First-principles data

Compound & System & Method & Mean bond length d_B–Si from the defect B to its 3 nearest Si atoms (64-atom host supercell, 1×1×1 k-mesh) [angstrom] \\
\hline
Si (silicon) & B substitutional paired with a Sn substitutional, charge state -1, C_3v symmetry & HSE06 at r2SCAN's lattice & 2.058 \\